Crystal; Space group; Functional; Mean atomic volume [Å3/atom]
Cd5SSe2Te2; R3m; r²SCAN; 24
HfSnSe2Te2; P3m1; vdW-DF3-opt2; 29